Computed values

## zinc-blende BP in F4̄3m, no. 216, carbon-on-boron substitution (C_B), charge state +1, free-carrier scattering neglected
r2SCAN + T-matrix and Boltzmann transport results
remark: this method missed its lab check on dopants that give free carriers
critical defect density nc for a 10% loss of lattice thermal conductivity (LTC) at 300 K: 2.1e+20 per cm³

## initially bare m-HfO₂(1̄11) after substitution of 0.8 O/nm² by 2 Cl per O removed, reaction O(surface) + Cl2(g) → 2 Cl(surface) + 1/2 O2(g), A = 1.31 nm² per surface cell
rev-vdW-DF2//r2SCAN+rVV10 results
remark: not checked against measurements
integral reaction energy at this coverage, averaged from zero coverage: -1.38 eV

## α-Si₃N₄, silver in an interstitial position (Agᵢ)
r2SCAN with HSE06 band edges results
remark: a lower state may be missing; a charge may not be stable
zero-phonon line for hole capture in charge state 0: 4.89 eV
relaxation energy E_rel (hole capture, initial charge 0): 0.86 eV
⟨ħω⟩ (h⁺ capture, initial q = 0): 75 meV
lower bound on the Huang–Rhys factor S for hole capture in charge state 0: 11.5
classical barrier for nonradiative hole capture in charge state 0: 4.74 eV
emission linewidth at 300 K for hole capture by the 0 charge state: 0.63 eV

## interstitial Mo in amorphous Cu₅₀Zr₅₀, relaxed from the largest voids, site-averaged
r2SCAN results
remark: a learned potential made the glass
local moment on the Mo atom at its resting site: 0.0 Bohr magnetons
shortest interatomic distance from Mo after relaxation: 2.55 Å

## amorphous In-Ga-Zn oxide (In:Ga:Zn = 3:1:1), O atom (bonded to 2 In, 1 Ga and 1 Zn at 1.87 to 2.37 Å), defect-free, quenched sample 3
LAK on r2SCAN geometries results
remark: such values missed their lab check; a learned potential made the glass
C_Q(¹⁷O): 3.62 MHz

## ScF3(100) at its sixfold site, reaction Sc* + 3 F* + 3 Al(CH3)3(g) → Sc vacancy + Sc(CH3)3(g) + 3 AlF(CH3)2(g) at a top Sc atom (originally bonded to 6 F), 1.62 nm² cell
HSE06-D3(BJ)//r2SCAN+rVV10 results
remark: r2SCAN+rVV10 missed its lab check on which materials etch; includes a rearrangement of the surface; the vacancy's form may be peculiar to r2SCAN+rVV10
overall ΔE per removed atom: 6.74 eV

## bare Mo(110) surface, reaction C4H9S* → C4H9* + S* at a full inhibitor layer of butanethiol (bound by BuSH → C4H9S* + ½ H2; 5.9 per nm²), slab cell with a surface area of 1.54 nm²
transition-state theory on optB88-vdW//r2SCAN+rVV10 results
remark: r2SCAN+rVV10 missed its lab check on layers' densities and losses; a structure isn't fully relaxed
forward activation energy from the Arrhenius equation at 250 °C: 0.74 eV
decadic logarithm of the rate constant for the forward step in s⁻¹ at 250 °C: 6.1
log10(forward TOF / s⁻¹) at 250 °C, without the back reaction: 6.1

## bare bixbyite In2O3(111), ligand transfer O* + CCl4 → O-CCl3* + Cl*, which hands Cl to a top In atom (originally bonded to 5 O), 1.78 nm² cell
r2SCAN+rVV10 results
remark: not checked against measurements; the ligand ends on another atom
reaction energy from the separated reactants to the product: -3.09 eV

## AlRu in Pm3̄m, no. 221, step running parallel to [010] on Al-terminated (100) terraces, unreconstructed, one layer high, from the vicinal (501) surface with terraces 14.9 Å wide, second lowest-energy edge termination in PBEsol at midway chemical potentials, whose least coordinated atom is Al with 8 neighbours, with 0.5 fewer Al atoms per period than the crystal and its terraces would have
r2SCAN+rVV10 on rescaled PBEsol geometries results
remark: such dipoles came out smaller than the few measured ones
step dipole moment per repeat unit (positive when it reduces the work function): -0.646 D

## non-crystalline SiO₂ with 1 mol of OH per 6 mol of Si (simulation cell Si₃₆O₇₅H₆), reaction Si-O + NH3 → Si-NH2 + H-O of one molecule with one Si-O bond, at one Si–O–Si linkage of 152°, 1.62 Å breaking bond selected for a low-energy final state, target Si bonded to 4 O, leaving O to 2 Si
r2SCAN+rVV10 results
remark: this method missed its lab check on reaction energies; the glass is a bond-switching model
Gibbs free energy of reaction at 25 °C with each gas at 1 bar: 0.16 eV
Gibbs free energy of reaction at 400 °C with each gas at 1 bar: 0.80 eV
Gibbs free energy of reaction at 900 °C with each gas at 1 bar: 1.60 eV

## gaseous BrF3
PBE0-D3(BJ) results
smallest Br-F interatomic distance, central atom to ligand: 1.720 Å
upper end of the range of central Br to ligand F distances: 1.810 Å
intrinsic atomic orbital partial charge on the central bromine: 1.46 e
QTAIM charge on the central Br: 1.61 e

## rutile TiO₂, hydrogen in an interstitial position (Hᵢ), charge 0, spin 1/2, about C1 symmetry, nucleus: H with 1 O at 0.98 Å and 1 Ti at 2.39 Å, part of the defect, 2.5 Å from the atom with the most spin
HSE06 results
smallest-magnitude principal value of the ¹H hyperfine tensor: -3.42 MHz
middle principal ¹H HFC value by magnitude: -4.29 MHz
¹H A-tensor principal component of greatest magnitude: 7.35 MHz

## Sn_3 cluster on the bare buckled-dimer Si(100) surface in its p(2×2) cell, lowest-energy isomer identified, without surface reaction
r2SCAN+rVV10 results
remark: this method missed its lab check; may include a change of the surface itself
binding energy per atom relative to isolated adatoms (positive = bound): 0.35 eV
single-atom removal energy, referenced to an isolated adatom on the surface: 0.48 eV

## ionizing electron–Si(NC₄H₈) collision yielding neutral Si, a rearranged NC₄H₈ cation and 2 free electrons in the gas phase, ligand: pyrrolidino
CCSD(T)//ωB97X-D3(BJ) results
remark: not checked against measurements
reaction threshold energy from thermochemistry at 0 K: 9.12 eV

## gaseous 1,3,5-C6H3F3⁻, doublet, anion of: 1,3,5-trifluorobenzene
ωB97X-D3(BJ) results
remark: the ion is at best metastable
lowest integrated spin density on a single F atom (Hirshfeld partitioning): 0.01
maximum Hirshfeld spin population on a single F atom: 0.08
lowest Hirshfeld spin population on one C atom that bears no H: 0.04
highest Hirshfeld spin population on one C atom that bears no H: 0.45
lowest Hirshfeld group spin population ρs(CH): 0.1
highest integrated spin density on one CH moiety (Hirshfeld partitioning): 0.17

## InFI₂ → InI₂ + F (gas phase)
r2SCAN-D4//ωB97X-D3(BJ) results
remark: not checked against measurements
BDE at 0 K: 4.39 eV